When β-tin silicon (I4_1/amd, no. 141) is calculated with OFR2 (remark: doubtful), the imaginary part of the refractive index at 589 nm is 4.643.

We ran HSE06+D3(BJ) on As4Se2S3 (C2/c, no. 15) (uniaxial [100] strain of -3.6%, laterally clamped) (remark: doubtful) and found that its imaginary part of the refractive index at 589 nm is 0.495.